Mg solute at the Σ3 (112)[1-10] STGB in fcc Rh, lowest-energy site, one solute atom per 0.71 nm² by r2SCAN → shortest Mg-Rh distance from the solute 2.64 angstrom, Bader charge on the Mg solute atom 1.61 e, Voronoi volume of the Mg solute 15.7 Å³